First-principles data

Within PET-OMAD-S (machine-learned potential), HfWO5 (Pmn2_1) (uniaxial strain ε = -0.5% along [001]) is found to have a volume of 14.1 Å³ per atom.